Simulation summary

TaAs₂(20-1) deposited on ZrN(100) | r²SCAN+rVV10 | work of separation W_sep 2.20 J m-2 | shortest interfacial contact distance 2.76 angstrom | work function difference (film minus the substrate) 3.27 eV
PaOBr₃(001) deposited on InP(110) | r²SCAN+rVV10 | work of separation W_sep 0.156 J m-2 | shortest interfacial contact distance 3.05 angstrom | interface dipole barrier 0.265 eV
BaNb₇O₉(001) deposited on TiN(100) | r²SCAN+rVV10 | work of separation W_sep 2.56 J m-2 | shortest interfacial contact distance 2.10 angstrom | work function difference (film minus the substrate) 0.310 eV
TaRu(101) deposited on Cu(100), lattice match 4 | r²SCAN+rVV10 | work of separation W_sep 4.10 J m-2 | shortest interfacial contact distance 2.54 angstrom | work function difference (film minus the substrate) 0.108 eV
RbI(100) deposited on WSe₂(0001) | r²SCAN+rVV10 | work of separation W_sep 0.213 J m-2 | shortest interfacial contact distance 3.69 angstrom | interface dipole barrier -0.127 eV
TiTe₂(0001) deposited on Xe(111) | r²SCAN+rVV10 (remark: this method failed a lab check: work of separation) | work of separation W_sep 0.153 J m-2
TiAlN₂(001) [rock salt (100)] deposited on β-MoTe₂(001) | r²SCAN+rVV10 | work of separation W_sep 1.07 J m-2 | shortest interfacial contact distance 2.78 angstrom | work function difference (film minus the substrate) -3.06 eV
ZrSiO₄(110) deposited on FeGa₃(101) | r²SCAN+rVV10 | work of separation W_sep 1.09 J m-2 | shortest interfacial contact distance 1.92 angstrom | interface dipole barrier 0.490 eV
P-3m1 SiTe2(0001) on I-4 Ni3P(110) | r²SCAN+rVV10 | work of separation W_sep 1.04 J m-2 | shortest interfacial contact distance 2.46 angstrom | work function difference (film minus the substrate) -0.399 eV
Ibam Ba2ZnAs2(110) on R-3m Ge4As2Te7(0001) | r²SCAN+rVV10 | work of separation W_sep 0.434 J m-2 | shortest interfacial contact distance 3.29 angstrom | interface dipole barrier -2.03 eV
ThNiSn(110) deposited on hexagonal CdS(11-20) | r²SCAN+rVV10 | work of separation W_sep 1.60 J m-2 | shortest interfacial contact distance 2.29 angstrom | interface dipole barrier -1.02 eV
P63/mmc InGaO3(0001) on Pnma Tl2BeF4(100) | r²SCAN+rVV10 | work of separation W_sep 0.836 J m-2 | shortest interfacial contact distance 1.91 angstrom | interface dipole barrier 0.211 eV